First-principles data

r2SCAN meta-GGA gives a Ga atom (bonded to 4 O; 3.99 Å from the defect) at interstitial H (charge -1; as H on metal; nearest metals In at 1.7 Å, Ga at 1.9 Å, Ga at 2.9 Å, In at 3.4 Å and In at 3.5 Å) in a-InGaZnO4 (remark: not checked against measurements; a learned potential made the glass; usually not the lowest form at this charge; without the cell's charged background, about 0.2 eV higher per unit of positive charge; with the core hole its sign may differ) a ΔE_B(Ga 1s, initial state) with respect to the pristine-film Ga average of 0.12 eV and a ΔE_B(Ga 1s, initial state) with respect to the same site in the defect-free cell of -0.20 eV.